## aminated m-HfO2(001) surface with bridging NH2 and bridging OH coverages of 3.8 and 3.8 nm⁻², respectively, F atom (bonded to Mo, and to Hf of the surface; one of 2 alike) of intact adsorbed MoF6, surface concentration Γ = 0.95 nm⁻²
r2SCAN+rVV10 results
remark: the surface is metastable, as it has a lower form; at best metastable, as a reacted form is lower
bond length F-Mo: 2.09 Å
bond length F-Hf (to the surface): 2.17 Å
height above the adsorbate-free surface's top heavy atom: 0.7 Å